Simulation summary

According to GGA-PBEsol, monoclinic In$_{3}$Ga$_{3}$Sb$_{5}$As [Cm, no. 8] has a longitudinal wave speed c$_{L}$ in a polycrystal of 3.817 km/s, an isotropic aggregate V$_{S}$ of 2.112 km/s and a Debye temperature (elastic) of 224.3 K.